Calculated properties

MgHgZn2TeSe3 (P1) | r2SCAN | compression modulus 53 GPa